Calculated properties

Crystal	Symmetry	Case	lab value	Theory	Result
BaY₂O₄	Fd3̄m	-	BaY2O4 (orthorhombic, Pnma): thermal conductivity 3.1 W/(m K) (298 K)	DFT (r2SCAN)	lowest ω_opt(Γ) (< 0 if imaginary) 110.7 1/cm; directionally averaged lattice thermal conductivity κ_L at 300 K 9.153 W/(m K); isotropic average of the lattice thermal conductivity tensor at 300 K in the absence of isotopic disorder 9.173 W/(m K)
HfMoCN	Pmn2₁	-	-	DFT-PBEsol	lowest ω_opt(Γ) (< 0 if imaginary) 106.7 1/cm
Cd₃Zn₂S₄Se	R3m	ε_[112̄0] = -1%, uniaxial	-	DFT (r2SCAN)	lowest ω_opt(Γ) (< 0 if imaginary) 26.00 1/cm
Sc3Al2N5	R-3m	-	-	DFT (r2SCAN)	lowest ω_opt(Γ) (< 0 if imaginary) 124.1 1/cm; directionally averaged lattice thermal conductivity κ_L at 300 K 19.38 W/(m K); lattice thermal conductivity perpendicular to the c axis at 300 K 20.32 W/(m K); isotropic average of the lattice thermal conductivity tensor at 300 K in the absence of isotopic disorder 19.39 W/(m K)